Computed values

crystal & space group & theory & formation energy [eV per atom] \\
\hline
lithium niobium oxide Li3NbO3 & Pmn2_1 & r2SCAN meta-GGA & -2.28 \\